Calculated properties

the aqueous cleavage of the Si-O bond of SiF-O at a corner of the cube Si8O12, whose other corners bear H (a cluster model of SiO2) by water, 3 further explicit waters, in pure water, associative path
functional: PBE0-D3(BJ)/SMD//B3LYP-D4
remark: this method missed its lab check; in ωB97M-V/SMD it lies below a neighboring minimum, so is no barrier from that side
Gibbs free energy of the first transition state (Si-O bond formation) relative to the separated reactants at 25 °C: 54.6 kJ/mol

amorphous La2Si2O7, reaction La-O + NH3 → La-NH2 + H-O of one molecule with one La-O bond, at one 2.36 Å bond picked for a low transition state, with the attacked La bonded to 7 O, and the leaving O to 3 La at angles of 109° and 110° to the bond, with the molecule beside it, before it reacts
functional: r2SCAN+rVV10
remark: a learned potential made the glass; other bonds change too
separation between the La under attack and the departing O: 2.48 Å
r(La_attacked–N_molecule): 2.52 Å
N–H distance (N from the molecule, H the transferred atom): 1.03 Å
internuclear distance r from the migrating H to the leaving-group O: 1.96 Å

dinickel silicide in Pnma, no. 62, iridium dopant on a silicon site (Ir_Si)
functional: PBEsol on r2SCAN geometries
remark: not checked against measurements
heat of solution of iridium (references: bulk Ir and bulk Si): 2.88 eV

interstitial H in amorphous In-Si oxide (In:Si = 5:1)
functional: HISS
remark: a learned potential made the glass; not checked against measurements; some of its traps are shallow in r2SCAN, and may ionise in a larger cell
σ[ε(+1/-1)], site-to-site: 0.19 eV
spread (1σ) of the +1/-1 defect transition level over sites, once any downhill hop has occurred in each charge state: 0.18 eV

4H-silicon carbide, carbon-carbon pair (C_Si–C_Si), 4H polytype, charge +1, spin 1/2, on the quasi-cubic site of Si and the quasi-cubic site of Si, about C1 symmetry, nucleus: Si with 4 C at 1.86 to 1.91 Å, 1.91 Å from the atom with the most spin
functional: hybrid DFT (HSE06)
remark: the isotropic part lacks core polarization
²⁹Si A-tensor principal component of least magnitude: 29.1 MHz
intermediate-magnitude principal value of the ²⁹Si hyperfine tensor: 31.5 MHz
largest-magnitude principal value of the ²⁹Si hyperfine tensor: 35.1 MHz

gaseous Al(O)H, name: hydridooxoaluminium
functional: binary-encounter-Bethe (BEB) theory on G0W0 levels//ωB97X-D3(BJ)
remark: this method missed its lab check
maximum total electron ionization cross section σ_max: 5.72 Å²

intragranular diffusion of Zn in bulk Cu
functional: RPBE
remark: the same calculation in r2SCAN missed its lab check
Ea (diffusion, incl. any defect formation): 1.64 eV

gas-phase dissociative electron attachment e⁻ + SbH2(NEt2) → SbH2⁻ + NEt2
functional: ωB97M-V//ωB97X-D3(BJ)
remark: not checked against measurements
thermochemical onset at 0 K: 0.64 eV

β-Si3N4(0001) with 6.0 NH2 and 6.0 NH per nm², band of the antisymmetric N-H stretch of weakly hydrogen-bonded NH2 bonded to Si (3 modes per cell) at the reacting site before the step N-H* + SiPh(OMe)3 → N-SiPh(OMe)2* + MeOH, 1.5 nm² cell
functional: DFT-PBEsol
remark: not checked against measurements; rough, from few k-points
integrated IR absorption intensity per cell, summed over both in-plane polarisations: 110 km/mol

a free-standing (001) film of 6 cation layers cut from polar orthorhombic (Pca21) ZrO2, polar axis c, 1×2 cell, with 2 × (OH⁻ added on the positive face and H⁺ added on the negative face), doped with 1 La for Zr and 1 interstitial H per 53 Å² cell, dopants in the outermost cation layer at the polarization's positive face
functional: LDA on r2SCAN+rVV10 geometries
remark: the same calculation in r2SCAN+rVV10 missed its lab check; includes a rearrangement of a face with the dopants in the middle
segregation energy E_seg relative to the centre of the film (negative if favourable): -1.162 eV per La

gallium phosphide, vacancy-magnesium pair (V_P–Mg_Ga), charge 0, atom: P with 3 Ga at 2.33 to 2.34 Å and 1 Mg at 2.49 Å, 2.5 Å from the defect
functional: r2SCAN ΔSCF
remark: such values missed their lab check, which had only other elements; one k-point can split like atoms by about 0.3 eV
P 2p core-level binding energy shift from the defect-free crystal: -0.58 eV
P 2p BE shift due to initial-state effects, relative to the perfect lattice: -0.64 eV
ΔEB(P 2p) due to final-state effects (vs. the pristine host): 0.06 eV

RuCl4 adsorbed on Ru(0001) precovered with 23.6 B per nm², 1.02 nm² cell
functional: rev-vdW-DF2
remark: the surface itself rearranges; a bond is so stretched that an adsorbate may be little more than its pieces; an adsorbed state may be short-lived; the layer has a lower arrangement that the search missed; the search may have missed a lower arrangement of the layer
net Bader charge of the adsorbate: -1.61 e
change in work function due to adsorption: 0.35 eV
upper end of the adsorbate's harmonic vibrational spectrum: 387 cm^-1